First-principles data

Compound & Symmetry & System & Theory & Remark & Result & expt. \\
\hline
wurtzite aluminium antimonide & - & - & PBE & - & density 4.111 g/cm³; mean distance to the nearest neighbour 2.690 Å; lattice constant a 4.385 Å; lattice constant c 7.217 Å; mean distance from the Al site to its 4 nearest neighbours 2.692 Å & AlSb (F-43m): density 4.26 g/cm³ (300 K) \\
LiInSe2 & Pna21 & -3% biaxial strain in the (010) plane & WC & - & volume 25.7 Å³/atom & - \\
B20 cobalt monosilicide & #198 & - & PBE0 & - & theoretical smallest direct gap 0.451 eV & - \\
rhombohedral CuAlTi2O6 & #146 & -1.5% biaxial strain in the (0001) plane & PBEsol & without LO-TO splitting & highest zone-center phonon frequency 728 cm-1 & - \\
rhombohedral AsSb3Se2Te4 & #160 & - & PBE+D3(BJ) & - & formation energy -0.13 eV/atom & - \\
orthorhombic VWO5 & #31 & - & LDA & - & density of states within about 0.4 eV of the Fermi level 0.231 states/eV per atom; spin polarisation near the Fermi level 62.72 %; largest spin moment on one atom 0.734 μB & - \\
trigonal SnPtS3Se & #156 & -2.4% biaxial strain in the (0001) plane & vdW-DF-C09 & - & theoretical smallest direct gap 1.214 eV & - \\
tetragonal AgH2N & #82 & - & PBEsol & without LO-TO splitting & highest zone-center phonon frequency 3433 cm-1 & - \\
orthorhombic FeNiB2 & #38 & -1.5% uniaxial strain along [100] & PBE & - & longest distance from Fe to its first shell of neighbours 2.146 Å; mean transverse strain 0.518 % & - \\
monoclinic ScGaAl2N4 & #6 & +3% biaxial strain in the (010) plane & r2SCAN & - & static dielectric constant 10.5 & - \\
Heusler MnNi2Al & - & - & LDA & - & net magnetic moment 0.93 μB/atom & - \\
trigonal HgZnS2 & #156 & - & Stillinger-Weber (force field) & - & shear modulus (Hill average) 28.08 GPa; Young's modulus (Hill average) 76.04 GPa; elastic constant C11 130.3 GPa; elastic constant C12 67.34 GPa; elastic constant C13 63.88 GPa; elastic constant C33 130.0 GPa & - \\
Pd5ZnSe & P4/mmm & on the lattice of Pd5CdSe & PBEsol & without LO-TO splitting & highest zone-center phonon frequency 204 cm-1 & - \\
orthorhombic barium dichloride (BaCl2) & #62 & - & PBEsol+D3(BJ) & doubtful & hole mass (harmonic mean over directions) 1.244 m_e & - \\
trigonal SnGeTe4 & #164 & - & LDA & - & shear modulus (Hill average) 13.16 GPa; Young's modulus (Hill average) 36.64 GPa; elastic constant C11 75.19 GPa; elastic constant C12 40.32 GPa; elastic constant C13 50.91 GPa; elastic constant C33 77.68 GPa & - \\
monoclinic Pb3CdSe4 & #12 & +3% biaxial strain in the (100) plane, other dimensions held & r2SCAN & - & mean distance to the nearest neighbour 2.962 Å; shortest distance from Se to its first shell of neighbours 2.897 Å; longest distance from Se to its first shell of neighbours 3.385 Å & - \\